Calculated properties

We ran AM05 on Cu<sub>3</sub>Ti (Pmmn) and found that its density of states within about 0.4 eV of the Fermi level is 0.600 states/eV per atom.